DFT results

According to DFT-LDA, tetragonal ordered ZnS0.4Se0.4Te0.2 (I-4m2, No. 119) (+2% [001] uniaxial strain) has a volume of 21.7 Å^3/atom.